DFT results

N_{S} in Sc2S3 in C2/m, no. 12 (Wyckoff 4i, x = 0.26, y = 0, z = 0.76, growth conditions giving the defect its lowest formation energy) was studied in r2SCAN with HSE06 band edges, where its formation energy with Fermi level in mid gap equals 1.61 eV.

S on Se's site in Mg2Ga2SeS4 in P-3m1 (in the growth that favours it most) was studied in r2SCAN+rVV10 with HSE06 band edges (remark: Its formation energy is below zero at every Fermi level, so either the crystal takes up this defect in bulk, or a competing phase that would limit it isn't listed), where its formation energy with Fermi level in mid gap equals -0.27 eV.

Hg vacancy in Hg2ZnSe3 in Cc (site 4a at 0 0.08 0, in the growth that favours it most) was studied in r2SCAN+rVV10 with HSE06 band edges (remark: further charges may be stable), where its formation energy with Fermi level in mid gap equals 1.47 eV.

Within r2SCAN+rVV10 with HSE06 band edges, Cd_{Al} in AlCdAgTe3 in Cm, no. 8 (at the chemical potential limit most favorable to the defect) (remark: further charges may be stable) is found to have a formation energy with Fermi level in mid gap of -0.16 eV.